Calculated properties

r2SCAN predicts that Ac1 Ni1 Sn1 [No. 14] has a magnetic moment per atom of 0.00 μB/atom.
r2SCAN predicts that an Au2 Mg3 Zn1(151) slab [No. 65] has a WF of 3.89 eV.
Measurements on Zr (α (hcp), P63/mmc) find a mean surface energy of 1.9 J/m². r2SCAN gives a hcp Zr(10-11) slab a surface formation energy of 1.73 J/m^2.
r2SCAN gives an Al5 Co2 Th1(100) slab [No. 71] (spin polarization neglected) a surface formation energy of 1.80 J/m^2.
r2SCAN+U gives O3 Sc1 Ti1 [No. 148] a K_0 of 195 GPa.
HSEsol gives Pb3 Sn1 Te4 [No. 123] a magnetic moment per atom of 0.00 μB/atom.
r2SCAN+rVV10 predicts that Cu4 S16 Sn7 [No. 160] has a particle elongation (Gibbs–Wulff construction) of 1, an ECS flatness of 1.248, an area fraction of the dominant facet family in the Wulff shape of 59 %, a mean specific surface energy of the Wulff polyhedron of 0.44 J/m^2, a formation energy of a 5 nm nanoparticle of -0.404 eV atom⁻¹ and a sphericity of the Wulff shape of 0.88.
HSE06 predicts that As1 Cu1 Ga2 S2 [No. 119] has a calculated E_g of 1.14 eV.